Simulation summary

## GaSbO3 (space group #54)
HSE results
enthalpy of formation: -1.55 eV per atom

## Ge3Sb4O12 (space group I-43d)
r²SCAN results
enthalpy of formation: -1.59 eV per atom

## Ag2InAlSe2S2 (space group #5)
HSE results
enthalpy of formation: -0.69 eV per atom

## AgGaAl2As2Te2 (space group #115)
HSE results
enthalpy of formation: -0.48 eV per atom

## Ba2MgSn6 (space group #164)
r²SCAN results
enthalpy of formation: -0.47 eV per atom

## SrSeO3 (space group P21/m)
rev-vdW-DF2 results
enthalpy of formation: -2.02 eV per atom
experimental value: SrSeO3 (phase not stated): formation enthalpy = -250.4 kcal/mol, or -2.172 eV/atom (298 K)

## Zr3NiC (space group #63)
r²SCAN results
enthalpy of formation: -0.60 eV per atom

## Ge2AsS2 (space group #12)
vdW-DF-cx results
enthalpy of formation: -0.14 eV per atom

## Gd3AsS2 (space group #164)
r2SCAN+rVV10 results
enthalpy of formation: -2.14 eV per atom

## natrotantite (Na2Ta4O11)
r2SCANh results
enthalpy of formation: -3.01 eV per atom

## HfHg6 (space group P4/mmm)
r²SCAN results
enthalpy of formation: 0.08 eV per atom

## Ba2CaCu2HgO6 (Hg1212)
r²SCAN results
enthalpy of formation: -1.90 eV per atom

## GaCrSe3 (space group #62)
r2SCAN+rVV10 results
enthalpy of formation: -0.78 eV per atom

## DyO(NO3) (space group #39)
r2SCANh results
enthalpy of formation: -1.81 eV per atom

## ordered CdTe0.25Se0.75 (space group #25)
r2SCAN+rVV10 results
enthalpy of formation: -0.67 eV per atom

## Cu2MgSiSe2S2 (space group #31)
HSE06+D3 results
enthalpy of formation: -0.74 eV per atom